Relaxed structures from a DFT study of these cases:
- dichlorodimethylsilane adsorbed on amorphous HfO2 with 6.7 OH per nm²
- the reaction SiMe2Cl2 → SiC2H6Cl* + Cl* (SiMe2Cl2 = dichlorodimethylsilane) on amorphous HfO2 with 6.7 OH per nm²
- the reaction SiMe2Cl2 → SiMe2Cl* + Cl* (SiMe2Cl2 = dichlorodimethylsilane) on amorphous HfO2 with 6.7 OH per nm²
- the reaction O-H* + SiMe2Cl2 → O-SiMe2Cl* + HCl (SiMe2Cl2 = dichlorodimethylsilane) on amorphous HfO2 with 6.7 OH per nm²

They can include metastable forms and reference structures, such as a clean host or a free molecule. Learned potentials proposed many of the starting structures, and made any amorphous part.

A slab (C2Cl2H20Hf28O63Si), relaxed in r2SCAN+rVV10 with the first 49 atoms held:
116
Lattice="11.0452 0 0 -0.3012 10.8186 0 0 0 32.5" pbc="T T F"
H 3.936 6.808 6
O 4.146 7.474 6.655
H 0.503 1.544 7.021
H 2.618 3.776 7.006
O 1.034 0.885 7.479
O 1.971 3.436 7.627
H 6.892 8.544 7.691
O 1.544 9.102 7.87
O 9.528 8.735 8.066
Hf 3.057 7.979 8.209
H 4.377 10.627 8.22
O 2.018 6.307 8.3
O 4.565 9.685 8.312
O 6.901 8.256 8.61
Hf -0.088 9.996 8.558
O 10.165 4.413 8.75
Hf 2.333 1.742 8.914
O 4.261 1.958 8.916
Hf 1.026 4.792 8.981
H 6.879 6.044 8.958
O 9.872 0.572 9.287
O 6.962 5.309 9.578
O 7.57 2.533 9.751
Hf 8.725 8.243 9.782
O 1.72 0.124 9.932
Hf 5.617 9.168 10.042
O 1.548 3.061 10.13
Hf 8.717 4.309 10.109
O 3.958 7.954 10.117
Hf 5.618 2.347 10.356
O 9.403 6.454 10.39
O 10.53 9.066 10.431
O 5.564 0.263 10.567
Hf 8.797 1.012 10.78
O 7.66 9.826 10.836
O 0.983 5.385 10.872
O 5.046 4.194 10.951
O 6.887 7.56 10.973
O 9.74 2.813 11.216
Hf 6.206 5.764 11.69
O 1.466 8.172 11.661
Hf 0.732 10.249 11.7
Hf -0.152 6.857 11.828
Hf 0.517 3.438 11.92
O 7.726 4.499 11.956
O 4.279 2.08 12.061
O 6.846 1.814 12.203
Hf 3.387 7.977 12.179
O 5.192 9.052 12.168
O 9.973 0.157 12.248
O 0.986 1.48 12.341
O 4.173 6.113 12.327
O 2.798 10.172 12.548
Hf 5.168 0.304 12.636
O 10.299 5.038 12.599
Hf 4.023 4.004 12.762
O 9.403 8.089 12.789
Hf 7.379 8.703 12.752
O 2.087 3.871 13.165
O 6.733 6.887 13.47
O 6.69 10.46 13.512
Hf 7.481 3.126 13.609
O 5.768 4.24 13.608
O 0.454 9.901 13.726
O 0.389 6.87 13.921
Hf 10.792 1.061 13.983
O 8.858 1.711 14.207
O -0.074 3.152 14.234
O 3.017 8.109 14.245
O 4.418 0.179 14.517
Hf 10.224 5.146 14.586
Hf 10.157 8.585 14.742
Hf 2.255 10.086 14.748
O 8.279 4.695 14.806
O 7.947 8.764 14.845
H 5.792 4.867 14.922
O 3.199 5.198 15.022
O 1.568 1.223 15.077
O 6.568 1.871 15.099
Hf 7.926 0.151 15.166
Hf 1.86 3.328 15.168
O 3.893 2.858 15.323
Hf 7.419 6.691 15.378
Hf 1.929 6.801 15.381
O 9.643 10.512 15.392
O 9.459 6.834 15.624
O 0.746 5.049 15.825
O 5.877 5.31 15.841
O 0.986 8.621 15.866
Hf 4.933 1.32 16.09
O 6.191 10.65 16.671
O 3.128 10.663 16.7
Hf 4.191 4.667 16.806
H 6.08 9.71 16.913
O 6.641 7.641 16.963
O 2.96 6.458 17.171
O 2.347 3.584 17.26
Cl 8.926 1.997 17.442
H 0.303 10.752 17.373
H 2.529 10.71 17.451
O 5.074 2.807 17.611
H 1.682 4.167 17.648
H 6.065 7.127 17.55
H 8.581 9.386 17.943
H 3.172 6.913 17.989
H 1.078 1.43 18.215
C 0.563 0.472 18.323
H 5.693 2.847 18.343
O 4.914 5.543 18.486
Si 9.842 0.683 18.793
C 8.572 9.938 18.886
H 5.588 5.18 19.062
H 0.761 10.7 19.096
H 7.532 10.127 19.152
H 9.012 9.295 19.652
Cl 9.724 1.648 20.612

A slab (C2Cl2H20Hf28O63Si), relaxed in r2SCAN+rVV10 with the first 49 atoms held:
116
Lattice="11.0452 0 0 -0.3012 10.8186 0 0 0 32.5" pbc="T T F"
H 3.936 6.808 6
O 4.146 7.474 6.655
H 0.503 1.544 7.021
H 2.618 3.776 7.006
O 1.034 0.885 7.479
O 1.971 3.436 7.627
H 6.892 8.544 7.691
O 1.544 9.102 7.87
O 9.528 8.735 8.066
Hf 3.057 7.979 8.209
H 4.377 10.627 8.22
O 2.018 6.307 8.3
O 4.565 9.685 8.312
O 6.901 8.256 8.61
Hf -0.088 9.996 8.558
O 10.165 4.413 8.75
Hf 2.333 1.742 8.914
O 4.261 1.958 8.916
Hf 1.026 4.792 8.981
H 6.879 6.044 8.958
O 9.872 0.572 9.287
O 6.962 5.309 9.578
O 7.57 2.533 9.751
Hf 8.725 8.243 9.782
O 1.72 0.124 9.932
Hf 5.617 9.168 10.042
O 1.548 3.061 10.13
Hf 8.717 4.309 10.109
O 3.958 7.954 10.117
Hf 5.618 2.347 10.356
O 9.403 6.454 10.39
O 10.53 9.066 10.431
O 5.564 0.263 10.567
Hf 8.797 1.012 10.78
O 7.66 9.826 10.836
O 0.983 5.385 10.872
O 5.046 4.194 10.951
O 6.887 7.56 10.973
O 9.74 2.813 11.216
Hf 6.206 5.764 11.69
O 1.466 8.172 11.661
Hf 0.732 10.249 11.7
Hf -0.152 6.857 11.828
Hf 0.517 3.438 11.92
O 7.726 4.499 11.956
O 4.279 2.08 12.061
O 6.846 1.814 12.203
Hf 3.387 7.977 12.179
O 5.192 9.052 12.168
O 9.964 0.159 12.256
O 0.982 1.48 12.339
O 4.174 6.112 12.33
O 2.798 10.176 12.549
Hf 5.153 0.3 12.636
O 10.296 5.035 12.594
Hf 7.385 8.701 12.743
Hf 4.026 4.004 12.769
O 9.408 8.091 12.789
O 2.088 3.868 13.163
O 6.737 6.886 13.468
O 6.69 10.46 13.489
Hf 7.48 3.127 13.605
O 5.772 4.245 13.615
O 0.453 9.904 13.728
O 0.393 6.866 13.919
Hf 10.792 1.063 13.987
O 8.859 1.721 14.234
O -0.073 3.154 14.242
O 3.016 8.106 14.241
O 4.431 0.154 14.531
Hf 10.226 5.154 14.578
Hf 10.162 8.597 14.75
O 8.284 4.692 14.816
O 7.947 8.768 14.83
Hf 2.25 10.086 14.761
H 5.798 4.868 14.938
O 3.196 5.187 15.023
Hf 7.918 0.133 15.141
O 1.573 1.224 15.069
O 6.566 1.868 15.093
Hf 1.864 3.332 15.172
O 3.901 2.852 15.316
Hf 7.412 6.704 15.375
Hf 1.936 6.798 15.38
O 9.633 10.522 15.391
O 9.456 6.843 15.614
O 0.736 5.048 15.835
O 5.882 5.313 15.857
O 0.991 8.616 15.86
Hf 4.932 1.319 16.096
O 3.116 10.676 16.709
O 6.244 10.69 16.699
Hf 4.194 4.653 16.821
H 8.089 2.495 16.884
H 9.855 2.619 16.869
O 6.598 7.698 16.915
H 6.149 9.754 16.97
O 2.988 6.465 17.158
O 2.361 3.564 17.255
C 8.991 2.386 17.496
H 6.036 7.204 17.529
H 2.523 10.723 17.464
O 5.096 2.8 17.604
H 1.694 4.083 17.718
H 9.295 5.714 17.795
H 9.087 1.358 17.854
H 7.556 5.339 17.948
H 3.157 6.899 17.998
H 5.605 2.81 18.422
C 8.526 5.307 18.456
O 4.889 5.484 18.524
Si 8.887 3.563 18.911
H 5.451 5.061 19.176
H 8.46 5.947 19.337
Cl 10.629 3.463 19.998
Cl 7.332 2.925 20.145

A slab (C2Cl2H20Hf28O63Si), relaxed in r2SCAN+rVV10 with the first 49 atoms held:
116
Lattice="11.0452 0 0 -0.3012 10.8186 0 0 0 32.5" pbc="T T F"
H 3.936 6.808 6
O 4.146 7.474 6.655
H 0.503 1.544 7.021
H 2.618 3.776 7.006
O 1.034 0.885 7.479
O 1.971 3.436 7.627
H 6.892 8.544 7.691
O 1.544 9.102 7.87
O 9.528 8.735 8.066
Hf 3.057 7.979 8.209
H 4.377 10.627 8.22
O 2.018 6.307 8.3
O 4.565 9.685 8.312
O 6.901 8.256 8.61
Hf -0.088 9.996 8.558
O 10.165 4.413 8.75
Hf 2.333 1.742 8.914
O 4.261 1.958 8.916
Hf 1.026 4.792 8.981
H 6.879 6.044 8.958
O 9.872 0.572 9.287
O 6.962 5.309 9.578
O 7.57 2.533 9.751
Hf 8.725 8.243 9.782
O 1.72 0.124 9.932
Hf 5.617 9.168 10.042
O 1.548 3.061 10.13
Hf 8.717 4.309 10.109
O 3.958 7.954 10.117
Hf 5.618 2.347 10.356
O 9.403 6.454 10.39
O 10.53 9.066 10.431
O 5.564 0.263 10.567
Hf 8.797 1.012 10.78
O 7.66 9.826 10.836
O 0.983 5.385 10.872
O 5.046 4.194 10.951
O 6.887 7.56 10.973
O 9.74 2.813 11.216
Hf 6.206 5.764 11.69
O 1.466 8.172 11.661
Hf 0.732 10.249 11.7
Hf -0.152 6.857 11.828
Hf 0.517 3.438 11.92
O 7.726 4.499 11.956
O 4.279 2.08 12.061
O 6.846 1.814 12.203
Hf 3.387 7.977 12.179
O 5.192 9.052 12.168
O 9.978 0.157 12.244
O 0.99 1.482 12.343
O 4.172 6.113 12.327
O 2.801 10.172 12.549
Hf 5.161 0.302 12.637
O 10.299 5.037 12.598
Hf 4.021 4.006 12.758
O 9.404 8.089 12.789
Hf 7.378 8.7 12.752
O 2.087 3.866 13.168
O 6.734 6.885 13.47
O 6.686 10.458 13.509
Hf 7.477 3.127 13.607
O 5.763 4.24 13.61
O 0.457 9.899 13.726
O 0.393 6.869 13.92
Hf 10.793 1.063 13.981
O 8.856 1.714 14.199
O -0.073 3.153 14.239
O 3.017 8.108 14.245
O 4.415 0.179 14.525
Hf 10.225 5.146 14.585
Hf 10.157 8.586 14.74
O 8.28 4.694 14.807
O 7.945 8.76 14.843
Hf 2.25 10.086 14.756
H 5.787 4.875 14.923
O 3.198 5.191 15.025
O 1.567 1.222 15.084
O 6.564 1.868 15.094
Hf 7.928 0.15 15.158
Hf 1.861 3.328 15.174
O 3.893 2.853 15.346
Hf 7.423 6.692 15.381
Hf 1.932 6.8 15.381
O 9.64 10.513 15.367
O 9.462 6.833 15.622
O 0.746 5.05 15.829
O 5.874 5.317 15.842
O 0.987 8.619 15.869
Hf 4.941 1.316 16.098
O 3.131 10.653 16.708
O 6.218 10.657 16.688
Hf 4.194 4.659 16.811
H 6.106 9.72 16.939
O 6.664 7.639 16.979
O 2.968 6.456 17.17
Cl 8.939 2.089 17.342
O 2.343 3.591 17.269
H 2.564 10.646 17.483
O 5.081 2.8 17.622
H 1.679 4.183 17.642
H 6.083 7.126 17.563
H 10.26 9.872 17.798
H 3.188 6.913 17.986
H 8.539 9.575 18.134
H 5.693 2.823 18.361
O 4.914 5.533 18.494
C 9.462 10.002 18.533
H 0.852 1.77 18.778
Si 9.592 0.963 18.973
H 5.586 5.159 19.065
H 9.722 9.444 19.437
C 0.098 1.766 19.569
H 10.956 2.801 19.861
H 0.498 1.235 20.435
Cl 8.11 1.178 20.396

A slab (C2ClH19Hf28O63Si), relaxed in r2SCAN+rVV10 with the first 49 atoms held:
114
Lattice="11.0452 0 0 -0.3012 10.8186 0 0 0 32.5" pbc="T T F"
H 3.936 6.808 6
O 4.146 7.474 6.655
H 0.503 1.544 7.021
H 2.618 3.776 7.006
O 1.034 0.885 7.479
O 1.971 3.436 7.627
H 6.892 8.544 7.691
O 1.544 9.102 7.87
O 9.528 8.735 8.066
Hf 3.057 7.979 8.209
H 4.377 10.627 8.22
O 2.018 6.307 8.3
O 4.565 9.685 8.312
O 6.901 8.256 8.61
Hf -0.088 9.996 8.558
O 10.165 4.413 8.75
Hf 2.333 1.742 8.914
O 4.261 1.958 8.916
Hf 1.026 4.792 8.981
H 6.879 6.044 8.958
O 9.872 0.572 9.287
O 6.962 5.309 9.578
O 7.57 2.533 9.751
Hf 8.725 8.243 9.782
O 1.72 0.124 9.932
Hf 5.617 9.168 10.042
O 1.548 3.061 10.13
Hf 8.717 4.309 10.109
O 3.958 7.954 10.117
Hf 5.618 2.347 10.356
O 9.403 6.454 10.39
O 10.53 9.066 10.431
O 5.564 0.263 10.567
Hf 8.797 1.012 10.78
O 7.66 9.826 10.836
O 0.983 5.385 10.872
O 5.046 4.194 10.951
O 6.887 7.56 10.973
O 9.74 2.813 11.216
Hf 6.206 5.764 11.69
O 1.466 8.172 11.661
Hf 0.732 10.249 11.7
Hf -0.152 6.857 11.828
Hf 0.517 3.438 11.92
O 7.726 4.499 11.956
O 4.279 2.08 12.061
O 6.846 1.814 12.203
Hf 3.387 7.977 12.179
O 5.192 9.052 12.168
O 9.966 0.172 12.251
O 0.992 1.482 12.337
O 4.173 6.116 12.331
Hf 5.159 0.298 12.636
O 10.286 5.039 12.583
O 2.795 10.183 12.551
Hf 4.027 3.994 12.778
O 9.408 8.101 12.823
Hf 7.387 8.681 12.758
O 2.081 3.909 13.154
O 6.755 6.871 13.461
O 6.707 10.455 13.492
Hf 7.471 3.132 13.599
O 5.78 4.275 13.599
O 0.449 9.903 13.727
O 0.41 6.855 13.908
Hf 10.783 1.068 13.975
O -0.071 3.155 14.206
O 3.022 8.115 14.245
O 8.852 1.74 14.269
O 4.453 0.11 14.536
Hf 10.245 5.144 14.566
O 8.284 4.714 14.816
Hf 10.164 8.609 14.786
Hf 2.249 10.085 14.756
H 5.708 5.004 14.866
O 7.895 8.731 14.895
O 3.2 5.225 15.023
Hf 7.9 0.143 15.15
O 1.559 1.228 15.069
O 6.544 1.872 15.057
Hf 1.862 3.325 15.142
O 3.889 2.856 15.166
O 9.609 10.53 15.341
Hf 7.478 6.639 15.378
Hf 1.927 6.8 15.364
O 9.507 6.82 15.599
O 0.746 5.032 15.822
O 5.81 5.437 15.787
O 0.997 8.63 15.854
Hf 4.894 1.374 16.048
O 3.104 10.721 16.707
O 6.234 10.814 16.747
Hf 4.185 4.719 16.82
O 2.384 3.567 17.222
O 2.918 6.47 17.193
H 6.106 9.966 17.187
O 7.14 7.254 17.29
H 2.782 0.007 17.432
O 5.035 2.841 17.549
H 1.691 4.11 17.617
H 3.031 6.943 18.018
H 9.89 5.937 18.094
Cl 9.303 9.178 18.153
H 5.575 3.011 18.325
H 5.638 6.175 18.331
O 5.06 5.413 18.464
Si 8.077 7.525 18.577
C 9.215 6.106 18.937
H 8.633 5.195 19.105
H 9.818 6.295 19.827
H 6.423 8.878 19.812
C 7.044 8.009 20.04
H 6.383 7.187 20.329
H 7.67 8.261 20.897

A slab (C2ClH19Hf28O63Si), relaxed in r2SCAN+rVV10 with the first 49 atoms held:
114
Lattice="11.0452 0 0 -0.3012 10.8186 0 0 0 32.5" pbc="T T F"
H 3.936 6.808 6
O 4.146 7.474 6.655
H 0.503 1.544 7.021
H 2.618 3.776 7.006
O 1.034 0.885 7.479
O 1.971 3.436 7.627
H 6.892 8.544 7.691
O 1.544 9.102 7.87
O 9.528 8.735 8.066
Hf 3.057 7.979 8.209
H 4.377 10.627 8.22
O 2.018 6.307 8.3
O 4.565 9.685 8.312
O 6.901 8.256 8.61
Hf -0.088 9.996 8.558
O 10.165 4.413 8.75
Hf 2.333 1.742 8.914
O 4.261 1.958 8.916
Hf 1.026 4.792 8.981
H 6.879 6.044 8.958
O 9.872 0.572 9.287
O 6.962 5.309 9.578
O 7.57 2.533 9.751
Hf 8.725 8.243 9.782
O 1.72 0.124 9.932
Hf 5.617 9.168 10.042
O 1.548 3.061 10.13
Hf 8.717 4.309 10.109
O 3.958 7.954 10.117
Hf 5.618 2.347 10.356
O 9.403 6.454 10.39
O 10.53 9.066 10.431
O 5.564 0.263 10.567
Hf 8.797 1.012 10.78
O 7.66 9.826 10.836
O 0.983 5.385 10.872
O 5.046 4.194 10.951
O 6.887 7.56 10.973
O 9.74 2.813 11.216
Hf 6.206 5.764 11.69
O 1.466 8.172 11.661
Hf 0.732 10.249 11.7
Hf -0.152 6.857 11.828
Hf 0.517 3.438 11.92
O 7.726 4.499 11.956
O 4.279 2.08 12.061
O 6.846 1.814 12.203
Hf 3.387 7.977 12.179
O 5.192 9.052 12.168
O 9.966 0.171 12.251
O 0.992 1.481 12.336
O 4.172 6.116 12.331
Hf 5.16 0.298 12.636
O 10.286 5.039 12.583
O 2.795 10.183 12.552
Hf 4.027 3.995 12.777
O 9.408 8.101 12.823
Hf 7.387 8.681 12.758
O 2.081 3.907 13.153
O 6.755 6.871 13.461
O 6.707 10.454 13.493
Hf 7.471 3.132 13.599
O 5.78 4.274 13.599
O 0.449 9.902 13.727
O 0.41 6.855 13.908
Hf 10.783 1.068 13.975
O -0.071 3.154 14.206
O 3.022 8.114 14.245
O 8.853 1.739 14.269
O 4.453 0.112 14.536
Hf 10.245 5.145 14.566
O 8.284 4.715 14.816
Hf 10.165 8.609 14.786
Hf 2.249 10.086 14.754
H 5.706 5.006 14.864
O 7.895 8.731 14.896
O 3.198 5.222 15.02
O 1.561 1.226 15.067
O 6.545 1.871 15.058
Hf 1.862 3.327 15.143
Hf 7.902 0.142 15.151
O 3.889 2.858 15.171
O 9.61 10.529 15.341
Hf 7.478 6.64 15.379
Hf 1.928 6.8 15.364
O 9.508 6.82 15.6
O 0.746 5.033 15.823
O 5.809 5.439 15.785
O 0.997 8.629 15.854
Hf 4.896 1.373 16.049
O 3.106 10.719 16.706
O 6.236 10.814 16.748
Hf 4.186 4.715 16.818
O 2.381 3.568 17.222
O 2.922 6.467 17.191
H 6.11 9.967 17.191
O 7.142 7.25 17.291
H 2.785 0.002 17.433
O 5.035 2.839 17.551
H 1.69 4.112 17.618
H 3.036 6.94 18.017
H 9.916 5.961 18.085
Cl 9.289 9.187 18.159
H 5.575 3.012 18.326
H 5.637 6.169 18.335
O 5.061 5.405 18.465
Si 8.081 7.52 18.577
C 9.234 6.11 18.926
H 8.662 5.19 19.078
H 9.828 6.294 19.823
H 6.409 8.842 19.824
C 7.048 7.984 20.047
H 6.404 7.15 20.34
H 7.675 8.247 20.9

A slab (H14Hf28O63), relaxed in r2SCAN+rVV10 with the first 49 atoms held:
105
Lattice="11.0452 0 0 -0.3012 10.8186 0 0 0 32.5" pbc="T T F"
H 3.936 6.808 6
O 4.146 7.474 6.655
H 0.503 1.544 7.021
H 2.618 3.776 7.006
O 1.034 0.885 7.479
O 1.971 3.436 7.627
H 6.892 8.544 7.691
O 1.544 9.102 7.87
O 9.528 8.735 8.066
Hf 3.057 7.979 8.209
H 4.377 10.627 8.22
O 2.018 6.307 8.3
O 4.565 9.685 8.312
O 6.901 8.256 8.61
Hf -0.088 9.996 8.558
O 10.165 4.413 8.75
Hf 2.333 1.742 8.914
O 4.261 1.958 8.916
Hf 1.026 4.792 8.981
H 6.879 6.044 8.958
O 9.872 0.572 9.287
O 6.962 5.309 9.578
O 7.57 2.533 9.751
Hf 8.725 8.243 9.782
O 1.72 0.124 9.932
Hf 5.617 9.168 10.042
O 1.548 3.061 10.13
Hf 8.717 4.309 10.109
O 3.958 7.954 10.117
Hf 5.618 2.347 10.356
O 9.403 6.454 10.39
O 10.53 9.066 10.431
O 5.564 0.263 10.567
Hf 8.797 1.012 10.78
O 7.66 9.826 10.836
O 0.983 5.385 10.872
O 5.046 4.194 10.951
O 6.887 7.56 10.973
O 9.74 2.813 11.216
Hf 6.206 5.764 11.69
O 1.466 8.172 11.661
Hf 0.732 10.249 11.7
Hf -0.152 6.857 11.828
Hf 0.517 3.438 11.92
O 7.726 4.499 11.956
O 4.279 2.08 12.061
O 6.846 1.814 12.203
Hf 3.387 7.977 12.179
O 5.192 9.052 12.168
O 9.97 0.179 12.26
O 1 1.492 12.354
O 4.18 6.128 12.351
Hf 5.158 0.301 12.634
O 10.286 5.045 12.602
O 2.786 10.192 12.561
Hf 4.043 3.953 12.822
O 9.412 8.106 12.804
Hf 7.382 8.686 12.75
O 2.07 4.016 13.138
O 6.762 6.888 13.47
O 6.708 10.464 13.477
Hf 7.481 3.157 13.586
O 5.81 4.329 13.619
O 0.446 9.917 13.731
O 0.403 6.867 13.92
Hf 10.779 1.069 13.993
O -0.055 3.159 14.199
O 3.003 8.114 14.245
O 8.853 1.751 14.285
O 4.481 0.058 14.541
Hf 10.256 5.152 14.59
Hf 10.157 8.621 14.75
O 3.861 2.778 14.776
O 8.308 4.707 14.845
Hf 2.252 10.089 14.758
O 7.923 8.761 14.867
O 6.524 1.899 15.018
H 5.747 4.982 14.951
Hf 7.875 0.163 15.138
O 1.543 1.232 15.089
Hf 1.878 3.339 15.087
O 3.206 5.22 15.132
Hf 7.492 6.687 15.395
Hf 1.917 6.823 15.377
O 9.599 10.532 15.392
O 9.518 6.85 15.621
O 0.775 5.009 15.842
Hf 4.816 1.475 15.945
O 5.851 5.442 15.866
O 0.984 8.647 15.86
O 6.482 0.056 16.709
O 3.09 10.809 16.698
Hf 4.203 4.896 16.918
O 2.71 3.33 17.097
H 5.951 10.017 17.089
O 2.993 6.673 17.166
O 6.992 7.396 17.193
O 5.317 3.064 17.32
H 6.267 3.222 17.297
H 2.738 0.145 17.386
H 7.605 7.933 17.699
H 2.149 3.403 17.875
H 3.035 7.085 18.032
O 4.391 5.391 18.837
H 4.976 4.896 19.414

A slab (C2Cl2H20Hf28O63Si), relaxed in r2SCAN+rVV10 with the first 49 atoms held:
116
Lattice="11.0452 0 0 -0.3012 10.8186 0 0 0 32.5" pbc="T T F"
H 3.936 6.808 6
O 4.146 7.474 6.655
H 0.503 1.544 7.021
H 2.618 3.776 7.006
O 1.034 0.885 7.479
O 1.971 3.436 7.627
H 6.892 8.544 7.691
O 1.544 9.102 7.87
O 9.528 8.735 8.066
Hf 3.057 7.979 8.209
H 4.377 10.627 8.22
O 2.018 6.307 8.3
O 4.565 9.685 8.312
O 6.901 8.256 8.61
Hf -0.088 9.996 8.558
O 10.165 4.413 8.75
Hf 2.333 1.742 8.914
O 4.261 1.958 8.916
Hf 1.026 4.792 8.981
H 6.879 6.044 8.958
O 9.872 0.572 9.287
O 6.962 5.309 9.578
O 7.57 2.533 9.751
Hf 8.725 8.243 9.782
O 1.72 0.124 9.932
Hf 5.617 9.168 10.042
O 1.548 3.061 10.13
Hf 8.717 4.309 10.109
O 3.958 7.954 10.117
Hf 5.618 2.347 10.356
O 9.403 6.454 10.39
O 10.53 9.066 10.431
O 5.564 0.263 10.567
Hf 8.797 1.012 10.78
O 7.66 9.826 10.836
O 0.983 5.385 10.872
O 5.046 4.194 10.951
O 6.887 7.56 10.973
O 9.74 2.813 11.216
Hf 6.206 5.764 11.69
O 1.466 8.172 11.661
Hf 0.732 10.249 11.7
Hf -0.152 6.857 11.828
Hf 0.517 3.438 11.92
O 7.726 4.499 11.956
O 4.279 2.08 12.061
O 6.846 1.814 12.203
Hf 3.387 7.977 12.179
O 5.192 9.052 12.168
O 9.963 0.171 12.247
O 0.989 1.491 12.348
O 4.192 6.124 12.356
O 2.773 10.171 12.544
Hf 5.204 0.306 12.647
O 10.288 5.045 12.6
Hf 4.044 3.957 12.823
O 9.412 8.103 12.795
Hf 7.392 8.736 12.755
O 2.077 3.988 13.148
O 6.793 6.882 13.467
O 6.708 10.463 13.543
Hf 7.465 3.137 13.595
O 5.795 4.328 13.656
O 0.434 9.901 13.716
O 0.398 6.855 13.923
Hf 10.758 1.068 13.977
O -0.068 3.164 14.197
O 8.842 1.758 14.254
O 3.015 8.108 14.255
O 4.418 0.062 14.508
Hf 10.254 5.144 14.586
Hf 10.154 8.605 14.738
Hf 2.215 10.087 14.743
O 8.279 4.749 14.792
O 3.853 2.779 14.877
O 7.943 8.719 14.864
O 6.476 1.859 14.992
H 5.749 5.018 14.965
O 1.521 1.232 15.068
Hf 1.856 3.323 15.102
O 3.22 5.219 15.112
Hf 7.924 0.209 15.277
Hf 7.491 6.664 15.316
O 9.624 10.507 15.342
Hf 1.921 6.811 15.376
O 9.498 6.834 15.635
H 5.322 9.808 15.731
O 0.772 5.014 15.835
O 5.851 5.499 15.884
O 0.975 8.624 15.858
Hf 4.815 1.434 15.956
O 5.903 10.266 16.359
O 3.026 10.808 16.677
Hf 4.195 4.828 16.897
H 6.497 8.793 16.917
O 2.597 3.393 17.142
O 6.829 7.858 17.123
O 2.968 6.595 17.184
H 2.66 0.164 17.347
O 5.246 2.987 17.37
Cl 8.196 1.3 17.547
H 6.195 2.999 17.571
H 1.949 3.616 17.818
H 9.882 8.256 17.942
H 3.012 7.023 18.042
Cl 8.06 5.63 18.47
H 8.969 9.674 18.504
Si 7.589 7.652 18.605
C 9.16 8.611 18.68
O 4.581 5.454 18.756
H 5.169 4.908 19.285
H 9.616 8.51 19.668
H 5.513 7.374 19.851
H 6.118 9.048 19.935
C 6.404 7.992 19.967
H 6.855 7.796 20.942

A slab (C2ClH19Hf28O63Si), relaxed in r2SCAN+rVV10 with the first 49 atoms held:
114
Lattice="11.0452 0 0 -0.3012 10.8186 0 0 0 32.5" pbc="T T F"
H 3.936 6.808 6
O 4.146 7.474 6.655
H 0.503 1.544 7.021
H 2.618 3.776 7.006
O 1.034 0.885 7.479
O 1.971 3.436 7.627
H 6.892 8.544 7.691
O 1.544 9.102 7.87
O 9.528 8.735 8.066
Hf 3.057 7.979 8.209
H 4.377 10.627 8.22
O 2.018 6.307 8.3
O 4.565 9.685 8.312
O 6.901 8.256 8.61
Hf -0.088 9.996 8.558
O 10.165 4.413 8.75
Hf 2.333 1.742 8.914
O 4.261 1.958 8.916
Hf 1.026 4.792 8.981
H 6.879 6.044 8.958
O 9.872 0.572 9.287
O 6.962 5.309 9.578
O 7.57 2.533 9.751
Hf 8.725 8.243 9.782
O 1.72 0.124 9.932
Hf 5.617 9.168 10.042
O 1.548 3.061 10.13
Hf 8.717 4.309 10.109
O 3.958 7.954 10.117
Hf 5.618 2.347 10.356
O 9.403 6.454 10.39
O 10.53 9.066 10.431
O 5.564 0.263 10.567
Hf 8.797 1.012 10.78
O 7.66 9.826 10.836
O 0.983 5.385 10.872
O 5.046 4.194 10.951
O 6.887 7.56 10.973
O 9.74 2.813 11.216
Hf 6.206 5.764 11.69
O 1.466 8.172 11.661
Hf 0.732 10.249 11.7
Hf -0.152 6.857 11.828
Hf 0.517 3.438 11.92
O 7.726 4.499 11.956
O 4.279 2.08 12.061
O 6.846 1.814 12.203
Hf 3.387 7.977 12.179
O 5.192 9.052 12.168
O 9.966 0.176 12.261
O 0.996 1.489 12.35
O 4.182 6.126 12.351
Hf 5.158 0.3 12.635
O 10.286 5.042 12.597
O 2.788 10.192 12.559
Hf 7.385 8.691 12.747
Hf 4.044 3.959 12.823
O 9.412 8.106 12.801
O 2.074 3.996 13.14
O 6.763 6.886 13.468
O 6.708 10.465 13.477
Hf 7.482 3.151 13.586
O 5.809 4.32 13.622
O 0.446 9.915 13.73
O 0.403 6.864 13.914
Hf 10.781 1.068 13.99
O -0.058 3.157 14.197
O 3.006 8.117 14.246
O 8.856 1.749 14.284
O 4.48 0.061 14.542
Hf 10.254 5.15 14.583
O 3.869 2.796 14.85
O 8.296 4.724 14.823
Hf 10.157 8.619 14.751
Hf 2.252 10.091 14.76
H 5.75 4.977 14.948
O 7.92 8.756 14.856
O 6.531 1.889 15.017
Hf 7.885 0.156 15.139
O 1.545 1.231 15.083
Hf 1.874 3.336 15.097
O 3.21 5.233 15.103
Hf 7.489 6.673 15.376
Hf 1.915 6.818 15.371
O 9.603 10.529 15.391
O 9.516 6.842 15.607
O 0.77 5.014 15.832
O 5.849 5.443 15.862
O 0.982 8.644 15.858
Hf 4.844 1.456 15.962
O 6.507 0.049 16.722
O 3.095 10.803 16.7
Hf 4.193 4.867 16.898
O 2.619 3.396 17.13
H 6.018 10.011 17.126
O 2.94 6.615 17.181
O 7.095 7.47 17.188
H 2.752 0.138 17.397
O 5.249 3.025 17.374
H 6.179 3.185 17.576
H 1.984 3.607 17.823
H 3.001 7.039 18.04
H 10.103 7.444 18.107
H 9.428 8.989 18.636
Si 7.708 7.234 18.656
O 4.547 5.489 18.755
C 9.427 7.911 18.825
Cl 7.925 5.132 18.905
H 5.219 5.036 19.273
H 9.821 7.746 19.83
H 5.582 7.412 19.864
H 6.497 8.932 19.93
C 6.577 7.842 19.988
H 6.952 7.588 20.98
